First-principles data

Compound & Case & Theory & Calculated E_LUMO − E_HOMO of the thin slab before the step (surface states counted) [eV] & top of the slab's occupied states referenced to vacuum before the step [eV] & Slab LUMO energy relative to vacuum before the reaction step [eV] & Calculated thin-slab E_g at the TS including surface states [eV] & Calculated energy gap of the reacted thin slab including surface states once any gaseous product has left [eV] & top of the slab's occupied states referenced to vacuum after the step once any gaseous product has left [eV] \\
\hline
hydroxylated α-cristobalite SiO2(101) (single silanols, 4.9 OH/nm²) & reaction O-Ge(OEt)3* + Se(SiMe3)2 → O-Ge(OEt)2(Se(SiMe3))* + SiMe3(OEt) (ligand swap with a co-reactant; following O-H* + Ge(OEt)4 → O-Ge(OEt)3* + EtOH; the grafted Ge is bonded to one O of the surface), cell area 1.63 nm² & HSE06-D3(BJ)//r2SCAN+rVV10 & 7.05 & -8.11 & -1.06 & 5.02 & 5.63 & -6.58 \\
β-Si3N4(0001) terminated with 6.0 NH2 and 6.0 NH groups per nm² & reaction N-SiH2(NHtBu)* + NH2 → N-SiH(NHtBu)* + NH3 (hydrogen abstraction by a radical; following N-H* + SiH2(NHtBu)2 → N-SiH2(NHtBu)* + tBuNH2; the grafted Si is bonded to one NH of the surface), cell area 1.50 nm² & HSE06-D3(BJ)//r2SCAN+rVV10 & 4.18 & -4.97 & -0.79 & 2.79 & 2.78 & -4.42 \\